Calculated properties

## the reaction Al(CH3)Cl* → Al(CH3)* + Cl* on Al/Cu-terminated θ-CuAl2(101)
r2SCAN+rVV10//rev-vdW-DF2 results
remark: this method puts whole depositions too far uphill
reaction energy at infinite separation of the adsorbed species: -0.14 eV

## amorphous Si3N4 with 4.3 F and 4.3 NH per nm², etch step (*N)2(*NH)SiF + HF(g) → (*N)(*NH)SiF2 + *NH (HF breaking the Si-N back bond (to *N)), at the Si that starts bonded to F at 1.59, N at 1.69, N at 1.80 and N at 1.84 Å, whose 1.80 Å bond breaks, 1.16 nm² cell
RPBE//r2SCAN+rVV10 results
remark: not checked against measurements; a ligand bridges two atoms, which the equation doesn't show; its edge-sharing tetrahedra may be unusually reactive; one patch of a glass that a learned potential made; one site of one small amorphous model; the surface is metastable, as it has a lower form
energy of the product state with respect to the non-interacting reactants: 0.29 eV

## reaction CH₃CH₂I* → C₂H₅* + I* on Rh(111) precovered with 1.3 hfac per nm², 1.57 nm² cell, hfac: hexafluoroacetylacetonate
rev-vdW-DF2 results
remark: not checked against measurements
reaction energy at infinite separation of the adsorbed species: -1.21 eV

## the reaction SiH4* → SiH3* + H* on Si-terminated CoSi2(111) precovered with 1.8 PF3 per nm², 1.12 nm² cell
optB88-vdW//rev-vdW-DF2 results
remark: not checked against measurements
reaction energy at infinite separation of the adsorbed species: -0.66 eV

## elementary step CH₃CH* → CH₃* + CH* on HfN(100) with mixed Hf/N termination
r2SCAN+rVV10//rev-vdW-DF2 results
remark: not checked against measurements
reaction energy at infinite separation of the adsorbed species: 0.15 eV

## decomposition of surface-bound BF₃ to surface-bound BF₂ and fluorine adatom on Ir(100)
rev-vdW-DF2 results
remark: not checked against measurements
reaction energy at infinite separation of the adsorbed species: 0.46 eV

## adsorbate-free rutile SnO₂(110), reaction Hf(NMe2)4 → Hf(NMe2)3* + NMe2* (dissociative adsorption), 1.29 nm² surface cell
HSE06-D3(BJ)//r2SCAN+rVV10 results
remark: not checked against measurements; charge probably enters the slab's conduction band, so it's sensitive to the k-mesh and method; sensitive to the slab's thickness
ΔE_rxn from the separated reactants to the product, at the most favourable site found: -5.66 eV

## the reaction Ru(chd)(CO)3* + O* → Ru(CO)3* + cyclo[CH(O)CH2CH2CHCHCH]* on Ru(10-15), chd: 1,3-cyclohexadiene
RPBE//rev-vdW-DF2 results
remark: this method puts whole depositions too far uphill
reaction energy at infinite separation of the adsorbed species: 0.22 eV

## the reaction AlH(Cp)* → Al(Cp)* + H* on Al/Cu-terminated η2-CuAl(001) (axes b < c < a)
RPBE//rev-vdW-DF2 results
remark: this method puts whole depositions too far uphill
reaction energy at infinite separation of the adsorbed species: 0.10 eV

## breakup of surface-bound CH₂CCHCCH into an adsorbed CH₂CCHCC fragment and one hydrogen adatom on the scandium/silicon-terminated (010) face of ScSi (c the shortest axis, b the longest)
RPBE//rev-vdW-DF2 results
remark: not checked against measurements
reaction energy at infinite separation of the adsorbed species: 0.42 eV

## a-Al₃O₃N, reaction Al-O + HBr → Al-Br + H-O of one molecule with one Al-O bond, one site chosen for a low TS energy: bond length 1.74 Å, Al under attack bound to 2 O and 2 N, departing O bound to 3 Al at 90° and 124° from the bond
r2SCAN on r2SCAN+rVV10 geometries results
remark: the same calculation in r2SCAN+rVV10 missed its lab check on reaction energies; a learned potential made the glass; other bonds change too; the search is unsure in glasses with a metal; the molecule falls apart with no barrier; the attacked bond doesn't fully break
ΔE_r with respect to the isolated gas molecule and the empty glass host (exothermic if < 0): 1.46 eV

## reaction SiH4* + Cl* → SiH3* + HCl* on Si-terminated PtSi(011) (axes b < a < c) precovered with 6.3 Cl per nm², surface cell area 1.58 nm²
rev-vdW-DF2 results
remark: not checked against measurements; the layer rearranges into a higher form than its reference, and a lower one may exist; the surface itself rearranges
reaction energy at infinite separation of the adsorbed species: -0.09 eV

## ZrHF₃* + H* ⟶ ZrF₃* + H₂* on the Al-terminated (110) slab of ZrAl₃ in the D0₂₃ structure
RPBE//rev-vdW-DF2 results
remark: this method puts whole depositions too far uphill
reaction energy at infinite separation of the adsorbed species: 0.73 eV

## dissociation of adsorbed CH₃N(CH₃)CH₂CHNCH₃ into CH₃N(CH₃)CH₂CHNCH₂* and H* on Al-terminated NiAl(100)
optB88-vdW//rev-vdW-DF2 results
remark: not checked against measurements
reaction energy at infinite separation of the adsorbed species: -0.05 eV

## the reaction Ru(PF3)* → Ru* + PF3* on Al/Ru-terminated RuAl(110)
optB88-vdW//rev-vdW-DF2 results
remark: this method puts whole depositions too far uphill
reaction energy at infinite separation of the adsorbed species: -0.55 eV

## a-SiO₂ surface, OH coverage 4.1 nm⁻², etch step (*O)2Si(OH)2 + H2O(g) + H2O(g) → (*O)Si(OH)3 + *OH + H2O(g) (H2O breaking the Si-O back bond, with a second H2O as the proton's relay), site with one Si atom initially bonded to four O atoms (1.60, 1.63, 1.64, 1.64 Å), 1.45 nm² surface cell
rev-vdW-DF2//r2SCAN+rVV10 results
remark: not checked against measurements; one patch of a glass that a learned potential made; one site of one small amorphous model; the surface is metastable, as it has a lower form
overall reaction energy, separated reactants to separated products: -0.13 eV
best-site net reaction energy including product desorption, relative to the separated reactants: -0.49 eV
energy of reaction from the isolated reactants to the adsorbed products, without desorption: -0.82 eV

## Si₃₂C₁₆O₄₈H₃₂ model of organosilicate glass (SiCOH) in which one bridge in four is CH₂, reaction Si-C + HBr → Si-Br + H-C of one molecule with one Si-C bond, scissile bond of 1.87 Å chosen to give a low-energy transition structure, attacked Si center bearing 2 O and 2 C, departing C bearing 2 H and 2 Si, angled 109°, 110° and 111° from that bond
PBE0-D3(BJ) on r2SCAN+rVV10 geometries results
remark: the same calculation in r2SCAN+rVV10 missed its lab check on reaction energies; the glass is a bond-switching model
ΔE_r with respect to the isolated gas molecule and the empty glass host (exothermic if < 0): 0.04 eV

## hydrogenated amorphous carbon (a-C:H) with 36% H (modelled as C96H54), reaction C=C + HCl → C(Cl)-CH of one molecule with one C=C bond, at one 1.34 Å bond picked for a low transition state, with the attacked C bonded to 3 C, and the double bond's other C to 1 H and 2 C at angles of 119° and 126° to the bond
rev-vdW-DF2 on r2SCAN+rVV10 geometries results
remark: the same calculation in r2SCAN+rVV10 missed its lab check on reaction energies; the glass is a bond-switching model
ΔE_r with respect to the isolated gas molecule and the empty glass host (exothermic if < 0): -0.51 eV

## a-Hf₂Si₂O₅N₂, reaction Si-O + NH3 → Si-NH2 + H-O of one molecule with one Si-O bond, at a 1.65 Å bond chosen as representative, where the Si under attack is bound to 2 O and 2 N and the departing O to 1 Si and 2 Hf, that O having back bonds at 85° and 133° to the bond
PBE0-D3(BJ) on r2SCAN+rVV10 geometries results
remark: the same calculation in r2SCAN+rVV10 missed its lab check on reaction energies; a learned potential made the glass; other bonds change too; the search is unsure in glasses with a metal; includes a lasting rearrangement of the glass
ΔE_r with respect to the isolated gas molecule and the empty glass host (exothermic if < 0): 1.06 eV

## surface step CH₃OH* + F* → CH₃O* + HF* on the (111) face of platinum
RPBE//rev-vdW-DF2 results
remark: not checked against measurements
reaction energy at infinite separation of the adsorbed species: 0.11 eV

## adsorbate-free Si(001)-(2×1) strained biaxially by +1.5% in the surface plane, reaction Pb (adatom) + Si (top layer) → Pb (top layer) + Si (adatom) (an adatom's exchange into the top layer), 2.44 nm² surface cell
rev-vdW-DF2//r2SCAN+rVV10 results
remark: not checked against measurements; a bare dimer is flat rather than buckled in some state; on this stretched face a flat dimer may be lower
reaction energy: 0.41 eV
reaction energy to the product at the most stable site found: 0.24 eV

## uncovered W(110) surface, reaction F* + H* → HF (ligand's removal by adsorbed hydrogen; following HF → F* + H*), 1.13 nm² surface cell
rev-vdW-DF2//r2SCAN+rVV10 results
remark: not checked against measurements
reaction energy including product desorption: 1.89 eV
surface reaction energy excluding product desorption: 1.59 eV
ΔE_des of the gaseous product: 0.30 eV

## hydrogenated amorphous silicon (a-Si:H) containing 10% hydrogen (H₁₂Si₁₀₈ supercell), reaction Si-H + CH3OH → Si-OCH3 + H2 of one molecule with one Si-H bond, at a 1.5 Å bond chosen as representative, where the Si under attack has one H neighbor at 1.50 Å and three Si at 2.38, 2.39 and 2.41 Å, and the leaving H is bound to 1 Si
PBE0-D3(BJ) on r2SCAN+rVV10 geometries results
remark: the same calculation in r2SCAN+rVV10 missed its lab check on reaction energies; a learned potential made the glass; some cells of the glass have a lower form
reaction energy (relative to the gas-phase molecule and pristine glass, by-product in the gas phase, negative if exothermic): 0.07 eV

## hydroxylated hexagonal La2O3(0001), with 10.0 OH per nm², reaction OH* + H2O2 → OOH* + H2O (surface group's replacement), 1.20 nm² cell
ωB97M-V//r2SCAN+rVV10 results
remark: not checked against measurements; the product isn't quite the equation's
reaction energy ΔE, separated reactants → separated products: -0.37 eV
energy of reaction from isolated reactants to adsorbed products, before any product desorbs: -0.67 eV
ΔE_des of the gaseous product: 0.31 eV